Calculated properties

Within rev-vdW-DF2, the decomposition of SiH$_{2}$Br$_{2}$* into SiH$_{2}$Br* and Br* over Si/Ti-terminated TiSi$_{2}$(131) in the C54 phase (lattice constants ordered a < b < c) (remark: it probably has a faster way to split) is found to have a Si-Br distance in the transition state (breaking bond) of 3.16 Å, a magnitude of the transition state's imaginary frequency (rigid slab) of 66 cm-1, a net Bader charge on the adsorbate in the transition state of -0.97 e and a zero-point correction to the forward barrier of -0.02 eV.